Calculated properties

## C diffusion along the coincidence interface of Cu(111) with bcc Ta(110), matched at 14:10 surface cells, rotated by 10.2°, Ta strained by 3.1% and -2.7%
RPBE results
remark: the same calculation in r2SCAN missed its lab check; an idealized interface; may depend on the cell's width; the defect probably lies lower away from the interface
energy of C in the interstitial position above its ground-state configuration there: 0.00 eV